DFT results

| Compound | Case | Method | Remark | Result |
|---|---|---|---|---|
| Si(111), with one H on each top Si atom | etch step (*Si)3SiH + Br2(g) → (*Si)2SiHBr + *SiBr (Br2 breaking the Si-Si back bond), 1.15 nm² cell | HSE06-D3(BJ)//r2SCAN+rVV10 | not checked against measurements | adsorption energy of the reactant in the initial state, negative when bound -0.35 eV |
| α-cristobalite SiO₂(101) with 4.9 ≡Si-OH per nm² (one OH per surface Si bearing it) | etch step (*NH)(*O)2SiF + CH3F(g) → (*O)2SiF2···*NH(CH3) (CH3F adding across the Si-N back bond; NH in place of one of the site's O neighbours), 1.63 nm² surface cell | rev-vdW-DF2//r2SCAN+rVV10 | not checked against measurements | adsorption energy of the reactant in the initial state, negative when bound -0.30 eV; reaction energy relative to the separated reactants -0.38 eV |